formula & symmetry & system & method & G-modulus [GPa] & Young's modulus E [GPa] \\
\hline
LaGd$_{2}$Pt$_{2}$ & R-3, No. 148 & - & r2SCAN & 18 & 49 \\
Y$_{2}$Fe$_{2}$ZnSi$_{3}$ & Amm2, No. 38 & - & r2SCAN & 73 & 180 \\
TlCa$_{2}$BiO$_{6}$ & P2$_{1}$/c, No. 14 & - & r2SCAN & 49 & 130 \\
Ta$_{5}$Re$_{3}$Ni$_{4}$ & P4/mmm, No. 123 & - & r2SCAN & 124 & 323 \\
inverse perovskite LiBaH$_{3}$ & - & - & r2SCAN & 41.1 & 91 \\
Mo5As4 & I4/m & - & r2SCAN & 90 & 229 \\
Tl$_{2}$HgF$_{6}$ & Cmmm, No. 65 & - & r2SCAN & 13 & 36 \\
A15 Nb$_{3}$Ga & Pm-3n, No. 223 & - & PBE & 35 & 98 \\
Sn$_{9}$Si$_{16}$O$_{30}$S$_{20}$ & C2, No. 5 & - & r2SCAN+rVV10 & 17 & 43 \\
Al2CrMoO6 & R3 & - & r2SCAN+U & 128 & 325 \\
RuIrZn$_{2}$ & Fm-3m, No. 225 & - & r2SCAN & 54 & 149 \\
LiBeBi & F-43m, No. 216 & - & r2SCAN & 29 & 73 \\
BaTa$_{2}$Se$_{4}$ & Pmm2, No. 25 & no spin & r2SCAN & 34 & 87 \\
KBaW2O6 & P4/mmm & - & r2SCAN & 119 & 301 \\
Gd$_{2}$Pd$_{2}$Bi & P4/mbm, No. 127 & - & r2SCAN & 27 & 74 \\
NaLaHf$_{2}$S$_{6}$ & C2/m, No. 12 & - & r2SCAN & 18 & 44 \\